a Ba$_2$AgSi(11$\bar{2}$0) slab (R3m, rhombohedral) (9.1 Å film) was studied in LDA (VWN), where its calculated band gap equals 0.0 eV.
Experimentally, bulk As2Se3 (phase not stated) has an optical gap of 1.78 eV (single crystal, 298 K, photon energy where absorption coefficient is 100 cm-1). A free-standing 2D crystal of As$_2$Se$_3$ (C2/m, monoclinic) (2 layers) was studied in r2SCAN+D3(BJ), where its calculated band gap equals 0.8 eV.